| Formula | Symmetry | System | Functional | Result |
|---|---|---|---|---|
| Ba₂CdWO₆ | #87 | 6 GPa | r2SCAN+D3(BJ)-ATM | lowest zone-center optical phonon frequency (negative if imaginary) 51.40 cm⁻¹; average ε_∞ 4.484; long-wavelength index of refraction (isotropic average) 2.118; n_e − n_o 0.008 |
| HgZnCdSe₃ | #9 | - | DFT (r2SCAN) | lowest zone-center optical phonon frequency (negative if imaginary) 26.27 cm⁻¹ |